Simulation summary

RPBE//r2SCAN+rVV10 predicts that the removal of one surface atom as CI4(g) on 4H-SiC(0001)–H (one H per topmost Si) after I substitution at 9.2 sites per nm² (0.98 nm² cell) (remark: not checked against measurements; a rebuilt layer, which a real surface needn't reach; an upper bound; on the hexagonally stacked one of this polytype's two terraces) has a lowest removal energy found among the sites, with any ligands supplied by the surface of 4.58 eV.